When Mg2AuInSe4 (I-42m) is calculated with r2SCAN+rVV10, the calculated E_g^dir is 1.09 eV and the calculated band gap including spin-orbit coupling is 1.03 eV. We ran HSE06 on Na₂Cu₂PuS₄ (C2/m, monoclinic) and found that its calculated E_g^dir is 1.06 eV. We ran HSE06 on RbAuI₆ (P1̄, triclinic) and found that its calculated E_g^dir is 1.63 eV, its calculated band gap including spin-orbit coupling is 1.23 eV and its calculated lowest direct energy gap with spin–orbit effects is 1.53 eV. We ran HSE06 on SnP2H8Br6 (Fm-3m) and found that its calculated E_g^dir is 2.38 eV, its calculated band gap including spin-orbit coupling is 2.27 eV and its calculated lowest direct energy gap with spin–orbit effects is 2.27 eV. We ran HSE06 on Ba2Eu2Cu2Ti2O11 (P4/mmm) and found that its calculated E_g^dir is 0.16 eV. When Fr₂La₆N₂Te₇ (C2/m, monoclinic) is calculated with r2SCAN+rVV10, the calculated E_g^dir is 1.70 eV, the calculated band gap including spin-orbit coupling is 1.46 eV and the calculated lowest direct energy gap with spin–orbit effects is 1.56 eV. When ZnP (P1̄, triclinic) is calculated with HSE06, the calculated E_g^dir is 0.30 eV, the calculated band gap including spin-orbit coupling is 0.24 eV and the calculated lowest direct energy gap with spin–orbit effects is 0.30 eV. When RbBC₄N₄ (I4₁/a, tetragonal) is calculated with HSE06, the calculated E_g^dir is 7.91 eV and the calculated band gap including spin-orbit coupling is 7.87 eV. We ran HSE06 on SrLa₅F₁₇ (Cm, monoclinic) and found that its calculated E_g^dir is 8.88 eV and its calculated band gap including spin-orbit coupling is 8.80 eV. We ran r2SCAN+rVV10 on Rb₂Cu₂NpTe₄ (C2/m, monoclinic) and found that its calculated E_g^dir is 0.32 eV and its calculated band gap including spin-orbit coupling is 0.23 eV. When CsAuPo (Pmma, orthorhombic) is calculated with HSE06, the calculated E_g^dir is 1.62 eV, the calculated band gap including spin-orbit coupling is 1.26 eV and the calculated lowest direct energy gap with spin–orbit effects is 1.32 eV. When C₇H₃BaNO₄ (C2/c, monoclinic) is calculated with HSE06, the calculated E_g^dir is 4.54 eV and the calculated band gap including spin-orbit coupling is 4.46 eV.